Compound & Case & Functional & Remark & Quadrupole coupling C_Q of ¹¹⁵In [MHz] \\
\hline
amorphous InGaZnO$_4$ generated with a cooling rate of 270 K/ps & In atom (bonded to 6 O at 2.07 to 2.35 Å), pristine structure from quench run 1 & r²SCAN with semicore states & such values missed their lab check, which had only other elements; a learned potential made the glass & -327 \\